r2SCAN+rVV10 predicts that a T-phase (P4mm) BaTiO₃ (001) layer between two grounded V (001) contacts (17 cation planes thick, ending in BaO, bcc V strained to fit the film, started as one domain, polarity named as it started) (remark: not checked against measurements; the electrode is strained by up to 5.9%; the film split into two opposed domains, so its polarization and field are only means; carriers spilled into the film in r2SCAN+rVV10, so barriers and fields reflect a pinned band edge, not the interface; rough, as the potential in the film isn't linear) has a displacement field D in the middle of the film of 5.6 μC cm⁻².
r2SCAN+rVV10 predicts that a short-circuited metal-insulator-metal stack (metal: Ag(111), insulator: wurtzite ZnO(0001)) (8 cation planes thick, fcc Ag strained to fit the film, abrupt single-domain model) (remark: not checked against measurements; sensitive to the k-mesh; a band edge is near the Fermi level in r2SCAN+rVV10, so carriers may spill into the film) has a displacement field D in the middle of the film of 83.4 μC cm⁻².